{"formula": "TiN/Al₀.₆₇Sc₀.₃₃N/TiN stack in short circuit ((0001)-oriented wurtzite film, Ti-terminated (111) electrodes)", "case": "8 cation planes thick, ordered alloy with zigzag chains of the rarer cation, rock-salt TiN strained to fit the film, abrupt single-domain model, polarized from bottom to top, with one added N atom in the layer of cation plane 5 from the bottom, one per 55 Å², neutral cell, planes counted from the interface that the polarization points away from", "xc": "r2SCAN+rVV10", "remark": "not checked against measurements; the electrode is strained by up to 5.6%", "mean Bader charge per cation in cation plane 7 [e]": 2.23, "mean Bader charge per cation in cation plane 8 [e]": 1.82}
{"formula": "short-circuited TiN(111)/Pca2_1-Hf₀.₅Zr₀.₅O₂(001)/TiN(111) heterostructure with each electrode terminated by its Ti plane", "case": "8 cation planes thick, ordered alloy, rock-salt TiN strained to fit the film, abrupt single-domain model, polarization counted from cubic fluorite, with La in place of all the outermost cations and 1/2 O removed for each outermost cation at its top interface, polarized toward the top interface, planes counted from the interface that the polarization points away from", "xc": "r2SCAN+rVV10", "remark": "not checked against measurements", "mean Bader charge per cation in cation plane 7 [e]": 2.64, "mean Bader charge per cation in cation plane 8 [e]": 1.70}
{"formula": "a shorted capacitor of polar (Pca21) Hf0.5Zr0.5O2 (001) between Mo(110) electrodes", "case": "8 cation planes thick, ordered alloy, bcc Mo strained to fit the film, abrupt single-domain model, polarization counted from cubic fluorite, with Ru in place of the metal of the electrode's first plane at its top interface, polarized away from the top interface, planes counted from the interface that the polarization points away from", "xc": "r2SCAN+rVV10", "remark": "not checked against measurements", "mean Bader charge per cation in cation plane 7 [e]": 2.66, "mean Bader charge per cation in cation plane 8 [e]": 2.28}
{"formula": "metal-ferroelectric-metal stack of (001)-oriented P4mm PbZr₀.₅Ti₀.₅O₃ and Au(001) electrodes at zero bias", "case": "16 cation planes thick, ending in (Zr,Ti)O2 below and PbO above, ordered alloy, fcc Au strained to fit the film, abrupt single-domain model, polarized away from the top interface, planes counted from the interface that the polarization points away from", "xc": "r2SCAN+rVV10", "remark": "not checked against measurements", "mean Bader charge per cation in cation plane 7 [e]": 1.40, "mean Bader charge per cation in cation plane 8 [e]": 2.47, "mean Bader charge per cation in cation plane 9 [e]": 1.40, "mean Bader charge per cation in cation plane 10 [e]": 2.47, "mean Bader charge per cation in cation plane 11 [e]": 1.40, "mean Bader charge per cation in cation plane 12 [e]": 2.47}
{"formula": "a shorted capacitor of wurtzite AlN (0001) between NiAl(110) electrodes", "case": "8 cation planes thick, CsCl-type NiAl strained to fit the film, abrupt single-domain model, polarized from bottom to top, with one N moved from the film's outermost layer into the electrode at the top interface, one per 42 Å², neutral cell, planes counted from the interface that the polarization points away from", "xc": "r2SCAN+rVV10", "remark": "not checked against measurements; the electrode is strained by up to 6.0%", "mean Bader charge per cation in cation plane 7 [e]": 2.28, "mean Bader charge per cation in cation plane 8 [e]": 2.08}
{"formula": "TiN/AlN/TiN stack in short circuit ((0001)-oriented wurtzite film, Ti-terminated (111) electrodes)", "case": "8 cation planes thick, rock-salt TiN strained to fit the film, abrupt single-domain model, with 1 N added for each outermost cation at its top interface, polarized toward the top interface, planes counted from the interface that the polarization points away from", "xc": "r2SCAN+rVV10", "remark": "not checked against measurements", "mean Bader charge per cation in cation plane 7 [e]": 2.40, "mean Bader charge per cation in cation plane 8 [e]": 2.40}
{"formula": "wurtzite ZnO(0001) capacitor with shorted IrAl(110) electrodes", "case": "8 cation layers in the film, IrAl (CsCl prototype) strained to the film's in-plane lattice, sharp-interface monodomain model, layers indexed from tail to head of P", "xc": "r2SCAN+rVV10", "remark": "not checked against measurements; the electrode is strained by up to 6.5%; an electrode reconstructed", "mean Bader charge per cation in cation plane 7 [e]": 1.27, "mean Bader charge per cation in cation plane 8 [e]": 1.00}
{"formula": "wurtzite-phase Al₀.₆₇Sc₀.₃₃N(0001) layer between two platinum (111) contacts held at the same potential", "case": "8 cation planes thick, ordered alloy with zigzag chains of the rarer cation, fcc Pt strained to fit the film, abrupt single-domain model, with Nb in place of the metal of the electrode's first plane at its top interface, polarized toward the top interface, planes counted from the interface that the polarization points away from", "xc": "r2SCAN+rVV10", "remark": "not checked against measurements; an electrode reconstructed", "mean Bader charge per cation in cation plane 7 [e]": 2.23, "mean Bader charge per cation in cation plane 8 [e]": 1.97}
{"formula": "short-circuited Mo(110)/HfO₂(001)/Mo(110) capacitor with a polar Pca2_1 film", "case": "8 cation planes thick, bcc Mo strained to fit the film, abrupt single-domain model, polarization counted from cubic fluorite, polarized from bottom to top, with one O moved from the film's outermost layer into the electrode at the bottom interface, one per 79 Å², neutral cell, planes counted from the interface that the polarization points away from", "xc": "r2SCAN+rVV10", "remark": "not checked against measurements", "mean Bader charge per cation in cation plane 7 [e]": 2.65, "mean Bader charge per cation in cation plane 8 [e]": 2.29}